Computed values

compound  symmetry  case  theory  remark  change in the work of rigid separation from the pure host value, per aluminum atom [eV]  maximum traction under rigid separation (estimated at the r2SCAN peak-traction opening) [GPa]  relative change in cohesive strength vs. the pure crystal (estimated at the r2SCAN peak-stress separation) [%]
cubic Cu  Fm$\bar{3}$m  cleavage fracture on a (111) plane decorated with Al_Cu substitutional defects, 1 Al per 9 primitive in-plane unit cells (planar density 2.01 × 10¹⁴ cm⁻²), electrically neutral cell, fracture plane between layers initially 2.06 Å apart  RPBE on rescaled r2SCAN geometries  not checked against measurements  -0.03  17.2  -0.6